Simulation summary

Calculations on an Er substitutional on Hg in tetragonal ZnHgS2 (space group P-4m2) (growth conditions most conducive to defect formation) with r2SCAN with HSE06 band edges yield a charge-state +1 formation energy (EF at the VB maximum) of -0.04 eV and a charge-state 0 formation energy (EF at the VB maximum) of 1.49 eV.